Computed values

r²SCAN+rVV10 gives C14H9BrOS in P21, #4 a S 3p electron count per atom (filled states) of 3.9, a centre of gravity of the occupied S 3p states with respect to the top of the valence band of -2.99 eV, a Br 4p electron count per atom (filled states) of 5.0 and a centre of gravity of the occupied Br 4p states with respect to the top of the valence band of -2.74 eV.

r²SCAN predicts that Sc6Ge2SbTe3 in C2/m, #12 has a Sb 5s electron count per atom (filled states) of 1.6, a DOS-weighted average of E − EF over occupied Sb 5s states of -9.90 eV, a Sb 5p electron count per atom (filled states) of 4.0, a DOS-weighted average of E − EF over occupied Sb 5p states of -2.91 eV, a Te 5s electron count per atom (filled states) of 1.7 and a DOS-weighted average of E − EF over occupied Te 5s states of -12.25 eV.

r²SCAN gives NaYbCO3F2 in Pnma, #62 an O 2p electron count per atom (filled states) of 4.8, a centre of gravity of the occupied O 2p states with respect to the top of the valence band of -2.86 eV, a F 2p electron count per atom (filled states) of 5.6 and a centre of gravity of the occupied F 2p states with respect to the top of the valence band of -3.28 eV.

r²SCAN+U predicts that NpInCsF6 in P312, #149 has a Np 6d electron count per atom (filled states) of 1.2, a centre of gravity of the occupied Np 6d states with respect to the top of the valence band of -4.57 eV, a Np 5f electron count per atom (filled states) of 3.6, a centre of gravity of the occupied Np 5f states with respect to the top of the valence band of -0.97 eV, a F 2p electron count per atom (filled states) of 5.5 and a centre of gravity of the occupied F 2p states with respect to the top of the valence band of -3.81 eV.

r²SCAN+rVV10 predicts that BiYOSe2 in P4/nmm, #129 has an O 2p electron count per atom (filled states) of 4.9, a centre of gravity of the occupied O 2p states with respect to the top of the valence band of -3.23 eV, a Se 4p electron count per atom (filled states) of 4.6 and a centre of gravity of the occupied Se 4p states with respect to the top of the valence band of -2.21 eV.

r²SCAN predicts that AuLaOSe in Cmme, #67 has an O 2p electron count per atom (filled states) of 4.7, a centre of gravity of the occupied O 2p states with respect to the top of the valence band of -3.65 eV, a Se 4p electron count per atom (filled states) of 4.6 and a centre of gravity of the occupied Se 4p states with respect to the top of the valence band of -3.15 eV.

r²SCAN gives Rb3TlZn2F8 in P-3m1 a Zn 3d electron count per atom (filled states) of 9.9, a centre of gravity of the occupied Zn 3d states with respect to the top of the valence band of -3.92 eV, a F 2p electron count per atom (filled states) of 5.8 and a centre of gravity of the occupied F 2p states with respect to the top of the valence band of -2.93 eV.

r²SCAN predicts that SnInMn4C2 in P-6m2, #187 has a Mn 3d electron count per atom (filled states) of 5.6, a DOS-weighted average of E − EF over occupied Mn 3d states of -2.98 eV, an In 5s electron count per atom (filled states) of 1.1, a DOS-weighted average of E − EF over occupied In 5s states of -6.32 eV, an In 5p electron count per atom (filled states) of 2.3 and a DOS-weighted average of E − EF over occupied In 5p states of -3.97 eV.

r²SCAN predicts that Nb2GdK2RbO8 in P-3m1, #164 has a Gd 4f electron count per atom (filled states) of 7.1, a centre of gravity of the occupied Gd 4f states with respect to the top of the valence band of -1.69 eV, a Nb 4d electron count per atom (filled states) of 2.7, a centre of gravity of the occupied Nb 4d states with respect to the top of the valence band of -2.55 eV, an O 2p electron count per atom (filled states) of 4.9 and a centre of gravity of the occupied O 2p states with respect to the top of the valence band of -1.39 eV.

r²SCAN predicts that AlGa6Zn5 in C2/m, #12 has an Al 3p electron count per atom (filled states) of 2.2 and a DOS-weighted average of E − EF over occupied Al 3p states of -4.75 eV.

r²SCAN gives Au2Ca5 in C2/c, #15 an Au 5d electron count per atom (filled states) of 9.9 and a DOS-weighted average of E − EF over occupied Au 5d states of -4.90 eV.

r²SCAN+rVV10 gives Bi2Sc2Ca2As in I4/mmm, #139 a Sc 3d electron count per atom (filled states) of 1.9, a DOS-weighted average of E − EF over occupied Sc 3d states of -2.74 eV, a Bi 6s electron count per atom (filled states) of 1.8, a DOS-weighted average of E − EF over occupied Bi 6s states of -11.33 eV, a Bi 6p electron count per atom (filled states) of 4.5 and a DOS-weighted average of E − EF over occupied Bi 6p states of -2.82 eV.